Simulation summary

Q: What does r²SCAN+rVV10 on rescaled PBEsol geometries give for the silver impurity atom on the (111) facet of Cu (copper) in Fm-3m, no. 225 (close-packed B step (triangular riser) of the non-reconstructed (332) vicinal face, 11.7 Å terrace width, Ag line density 1 per 7.6 Å of step) (remark: not checked against measurements)?
A: The step-edge binding energy E<sub>b</sub> (most favourable terrace site to most favourable step site, positive for attraction to the step) is 0.18 eV, the change in step line energy upon Ag segregation from the terrace to the step edge is -24 meV/Å, the log10 of the step-to-terrace site occupancy ratio (most stable site of each, dilute Boltzmann estimate at 25 °C) is 3.1, the log10 of the step-to-terrace site occupancy ratio (most stable site of each, dilute Boltzmann estimate at 200 °C) is 2.0 and the log10 of the step-to-terrace site occupancy ratio (most stable site of each, dilute Boltzmann estimate at 400 °C) is 1.4.